[DFT (r2SCAN)] Fe2CoSnC (space group Cmmm): resistivity times mean free path along worst axis = 28.5 ×10⁻¹⁶ Ω m²
[DFT (r2SCAN)] copper magnesium aluminum sulfide Cu₂MgAlS₄ (space group I4̄2m): resistivity times mean free path along worst axis = 90.8 ×10⁻¹⁶ Ω m², spin polarisation of current = -85 %
[DFT (r2SCAN)] CaCu6Ga12 (space group R-3m): resistivity times mean free path along worst axis = 22.8 ×10⁻¹⁶ Ω m²
[DFT (r2SCAN)] intermetallic Sc₆Ag₅Bi (space group Immm): resistivity times mean free path along worst axis = 23.1 ×10⁻¹⁶ Ω m²
[DFT (r2SCAN)] intermetallic ZrNb₂Co (space group P2₁/m): resistivity times mean free path along worst axis = 21.8 ×10⁻¹⁶ Ω m²
[DFT (r2SCAN)] yttrium manganese cobalt silicide Y₂MnCoSi₂ (space group P4̄m2): resistivity times mean free path along worst axis = 29.7 ×10⁻¹⁶ Ω m², spin polarisation of current = 7 %
[DFT (r2SCAN)] intermetallic Ca₆MgNi₂ (space group Immm): resistivity times mean free path along worst axis = 28.3 ×10⁻¹⁶ Ω m²
[r2SCAN+rVV10] zinc telluride ZnTe₅ (space group Cmmm): resistivity times mean free path along worst axis = 35.1 ×10⁻¹⁶ Ω m²
[r2SCAN+rVV10] intermetallic PuAuBi₂ (space group P4/nmm): resistivity times mean free path along worst axis = 64.6 ×10⁻¹⁶ Ω m²
[DFT (r2SCAN)] Sr2Pt2Sn (space group C2/c): resistivity times mean free path along worst axis = 36.0 ×10⁻¹⁶ Ω m²
[r2SCAN+rVV10] Zr₂AsTe₂ (space group R3̄m): resistivity times mean free path along worst axis = 91.1 ×10⁻¹⁶ Ω m²
[DFT (r2SCAN)] Ca2Pd3As3 (space group Immm): resistivity times mean free path along worst axis = 54.4 ×10⁻¹⁶ Ω m²
[r2SCAN+rVV10] TiSeS (space group R3m): resistivity times mean free path along worst axis = 434 ×10⁻¹⁶ Ω m²
[DFT (r2SCAN)] hafnium gallium carbide Hf₃GaC (space group Cmcm): resistivity times mean free path along worst axis = 28.0 ×10⁻¹⁶ Ω m²
[r2SCAN+rVV10] La₃CTe₂ (space group C2/c): resistivity times mean free path along worst axis = 41.8 ×10⁻¹⁶ Ω m²
[DFT (r2SCAN)] intermetallic Zr₂CrNi₉ (space group P4/mmm): resistivity times mean free path along worst axis = 43.9 ×10⁻¹⁶ Ω m², spin polarisation of current = -17 %
[DFT (r2SCAN)] titanium aluminum carbide Ti₃AlC (space group Cmcm): resistivity times mean free path along worst axis = 39.1 ×10⁻¹⁶ Ω m²
[DFT (r2SCAN)] intermetallic TaNb₂Mo (space group I4/mmm): resistivity times mean free path along worst axis = 6.78 ×10⁻¹⁶ Ω m²
[DFT (r2SCAN)] TbRuB2 (space group Pnma): resistivity times mean free path along worst axis = 22.6 ×10⁻¹⁶ Ω m²
[r2SCAN+rVV10] USb₂ (uranium diantimonide) (space group P4/nmm): resistivity times mean free path along worst axis = 99.0 ×10⁻¹⁶ Ω m²
[DFT (r2SCAN)] Mg2Cu3Ga2 (space group C2/m): resistivity times mean free path along worst axis = 21.3 ×10⁻¹⁶ Ω m²
[DFT (r2SCAN)] GaZr₄N₂S (space group P6̄m2): resistivity times mean free path along worst axis = 47.0 ×10⁻¹⁶ Ω m²
[DFT (r2SCAN)] CuAg2Zn3 (space group C2/m): resistivity times mean free path along worst axis = 9.41 ×10⁻¹⁶ Ω m²
[DFT (r2SCAN)] intermetallic ScPdGa₂ (space group Cmcm): resistivity times mean free path along worst axis = 17.5 ×10⁻¹⁶ Ω m²
[DFT (r2SCAN)] intermetallic Pt₂AuGa₄ (space group C2/m): resistivity times mean free path along worst axis = 18.1 ×10⁻¹⁶ Ω m²
[DFT (r2SCAN)] barium aluminum silicide Ba₂Al₂Si₃ (space group C2/m): resistivity times mean free path along worst axis = 106 ×10⁻¹⁶ Ω m²
[DFT (r2SCAN)] yttrium ruthenium germanide Y₃RuGe₃ (space group C2/m): resistivity times mean free path along worst axis = 39.1 ×10⁻¹⁶ Ω m²
[DFT (r2SCAN)] Y6C2NTe3 (space group C2/m): resistivity times mean free path along worst axis = 71.7 ×10⁻¹⁶ Ω m²
[DFT (r2SCAN)] intermetallic Co₂Sn₁₃ (space group P1̄): resistivity times mean free path along worst axis = 57.9 ×10⁻¹⁶ Ω m²
[DFT (r2SCAN)] intermetallic Cu₃Ag₂Au₃ (space group Immm): resistivity times mean free path along worst axis = 10.4 ×10⁻¹⁶ Ω m²
[DFT (r2SCAN)] TiNb2C3 (space group C2/m): resistivity times mean free path along worst axis = 11.7 ×10⁻¹⁶ Ω m²
[DFT (r2SCAN)] intermetallic TaNb₂W₃Mo₆ (space group Immm): resistivity times mean free path along worst axis = 8.39 ×10⁻¹⁶ Ω m²